Calculated properties

β-Si$_3$N$_4$, nitrogen self-interstitial, net charge +1, on the nitrogen lattice site with 3 N–Si bonds of 1.73 Å by r2SCAN (remark: such values missed their lab check; the frozen core may make Si's shifts 10 to 20% too large) → Si 2p XPS binding energy shift from the pristine host (initial-state approximation, one atom 1.8 Å away from the defect center) 0.67 eV, Si 2p XPS binding energy shift from the pristine host (initial-state approximation, one atom 1.9 Å away from the defect center) 1.07 eV, Si 2p XPS binding energy shift from the pristine host (initial-state approximation, one atom 2.8 Å away from the defect center) 0.75 eV, initial-state E$_B$(defective) − E$_B$(pristine) for Si 2p, averaged over 2 atoms 3.2 Å from the defect center 0.66 eV
diamond cubic Si, defect pair of a substitutional nitrogen dopant and a substitutional tin dopant, in the q = -1 charge state by r2SCAN (remark: such values missed their lab check; one k-point can split like atoms by about 0.3 eV; the frozen core may make Si's shifts 10 to 20% too large) → Si 2p XPS binding energy shift from the pristine host (initial-state approximation, one atom 2.3 Å away from the defect center) 0.59 eV, initial-state E$_B$(defective) − E$_B$(pristine) for Si 2p, averaged over 2 atoms 2.4 Å from the defect center 0.59 eV, Si 2p XPS binding energy shift from the pristine host (initial-state approximation, one atom 3.4 Å away from the defect center) -0.53 eV, initial-state E$_B$(defective) − E$_B$(pristine) for Si 2p, averaged over 2 atoms 3.5 Å from the defect center -0.57 eV, initial-state E$_B$(defective) − E$_B$(pristine) for Si 2p, averaged over 5 atoms 3.7 Å from the defect center -0.09 eV, initial-state E$_B$(defective) − E$_B$(pristine) for Si 2p, averaged over 3 atoms 4.4 Å from the defect center -0.36 eV
alpha-quartz SiO$_2$, defect pair of interstitial hydrogen and interstitial hydrogen, in the q = 0 charge state by r2SCAN (remark: such values missed their lab check; the frozen core may make Si's shifts 10 to 20% too large) → initial-state E$_B$(defective) − E$_B$(pristine) for Si 2p, averaged over 2 atoms 2.5 Å from the defect center 0.08 eV, initial-state E$_B$(defective) − E$_B$(pristine) for Si 2p, averaged over 2 atoms 2.8 Å from the defect center 0.03 eV, initial-state E$_B$(defective) − E$_B$(pristine) for Si 2p, averaged over 2 atoms 3.1 Å from the defect center 0.04 eV, initial-state E$_B$(defective) − E$_B$(pristine) for Si 2p, averaged over 2 atoms 5.8 Å from the defect center -0.06 eV
4H-SiC [P63mc], interstitial H next to interstitial H, 4H polytype, charge 0 by r2SCAN (remark: such values missed their lab check; the frozen core may make Si's shifts 10 to 20% too large) → initial-state E$_B$(defective) − E$_B$(pristine) for Si 2p, averaged over 3 atoms 2.0 Å from the defect center 0.11 eV, initial-state E$_B$(defective) − E$_B$(pristine) for Si 2p, averaged over 3 atoms 2.5 Å from the defect center 0.08 eV, initial-state E$_B$(defective) − E$_B$(pristine) for Si 2p, averaged over 2 atoms 3.7 Å from the defect center -0.04 eV
zinc-blende SiGe [F-43m], interstitial B, an ordered alloy, charge +1 by r2SCAN (remark: such values missed their lab check; one k-point can split like atoms by about 0.3 eV; the frozen core may make Si's shifts 10 to 20% too large) → Si 2p XPS binding energy shift from the pristine host (initial-state approximation, one atom 1.0 Å away from the defect center) 0.97 eV, initial-state E$_B$(defective) − E$_B$(pristine) for Si 2p, averaged over 3 atoms 3.2 Å from the defect center 0.49 eV, Si 2p XPS binding energy shift from the pristine host (initial-state approximation, one atom 4.1 Å away from the defect center) 0.31 eV, initial-state E$_B$(defective) − E$_B$(pristine) for Si 2p, averaged over 3 atoms 4.7 Å from the defect center 0.20 eV
HfSiO4 [I41/amd], vacancy of O next to a vacancy of O, charge 0 by r2SCAN (remark: such values missed their lab check; the frozen core may make Si's shifts 10 to 20% too large) → Si 2p XPS binding energy shift from the pristine host (initial-state approximation, one atom 0.9 Å away from the defect center) -0.89 eV, initial-state E$_B$(defective) − E$_B$(pristine) for Si 2p, averaged over 2 atoms 4.7 Å from the defect center 0.13 eV